DFT results

- 0.5 ML O(3-fold hollow)/Mo(110)-(2×1), surface Mo atom (bonded to 2 O and 10 Mo, and to Cl of the adsorbate; 1.1 Å below the adsorbate-free surface's top heavy atom; one of 2 alike) beside the adsorbed product of the step TiCl4 → TiCl3* + Cl*, adsorption density 0.89 nm⁻²: PBEsol ΔSCF on r2SCAN+rVV10 geometries (remark: its lab check passed, but had no case like this; the product may have lower forms) Mo 3d5/2 core-level binding energy relative to EF (calibrated against one experimental peak) 228.29 eV, molybdenum 3d5/2 core-electron binding energy shift (ΔCEBE) from the same level in the substrate 0.39 eV
- bare NiAl (110) substrate, Mo atom (bonded to 6 C) of intact adsorbed Mo(CO)6, adsorption density 1.08 nm⁻²: PBEsol ΔSCF on r2SCAN+rVV10 geometries (remark: its lab check passed, but had no case like this; its calibration, in a metal, may not carry over; at best metastable, as a reacted form is lower; less sure for a transition metal in a compound) Mo 3d5/2 core-level binding energy relative to EF (calibrated against one experimental peak) 228.52 eV
- bare Co(0001) surface, Mo atom (in Cl2MoO; bonded to O and 2 Cl, and to 2 Co of the surface) of reacted MoOCl4 (split into Cl2MoO (on Co) and 2 × Cl (on Co)), adsorption density 1.19 nm⁻²: PBEsol ΔSCF on r2SCAN+rVV10 geometries (remark: its lab check passed, but had no case like this; its calibration, in a metal, may not carry over; other products may be lower; about the mean of a spin-split line; less sure for a transition metal in a compound) Mo 3d5/2 core-level binding energy relative to EF (calibrated against one experimental peak) 228.84 eV
- (101) face of alpha-cristobalite SiO2 carrying 4.9 hydroxyls per square nanometre as single silanols, Mo atom (in Cl3H2MoO2; bonded to 2 O and 3 Cl, and to O of the surface) of the adsorbed product of the step O-MoOCl3* + H2O → O-MoCl3(OH)2* (earlier: MoOCl4 binds at O-H and loses Cl as HCl), adsorption density 0.61 nm⁻²: PBEsol ΔSCF on r2SCAN+rVV10 geometries (remark: its lab check passed, but had no case like this; its calibration, in a metal, may not carry over; the product may have lower forms; less sure, as electrons probably drifted into a level that the hole pulls down; functionals disagree widely; less sure for a transition metal in a compound) Mo 3d5/2 core-level binding energy (CLBE, from the surface's pre-adsorption vacuum level, aligned to one measured peak) 238.99 eV